Computed values

Co2VSe3 (space group P21/m) was studied in DFT (r2SCAN), where its calculated density equals 5.49 g/cm³, its formation energy ΔE$_{cp}$ relative to the most competing phases equals 62 meV/atom, its cohesive energy E$_{c}$ equals 4.13 eV atom⁻¹ and its DOS at the Fermi level equals 0.10 per eV per atom.

ordered Ba$_{0.5}$Ca$_{0.5}$Hg (space group Fm$\bar{3}$m) was studied in DFT (r2SCAN), where its calculated density equals 7.58 g/cm³, its formation energy ΔE$_{cp}$ relative to the most competing phases equals 47 meV/atom, its cohesive energy E$_{c}$ equals 1.81 eV atom⁻¹ and its DOS at the Fermi level equals 0.71 per eV per atom.

BaMn$_{3}$O$_{6}$ (space group C2/m) was studied in r²SCAN+U, where its calculated density equals 5.64 g/cm³, its formation energy ΔE$_{cp}$ relative to the most competing phases equals 58 meV/atom and its DOS at the Fermi level equals 0.13 per eV per atom.

Within r²SCAN+rVV10, KRu$_{2}$Sb$_{2}$ (space group I4/mmm) is found to have a calculated density of 6.90 g/cm³, a formation energy ΔE$_{cp}$ relative to the most competing phases of 132 meV/atom, a cohesive energy E$_{c}$ of 4.16 eV atom⁻¹ and a DOS at the Fermi level of 0.48 per eV per atom.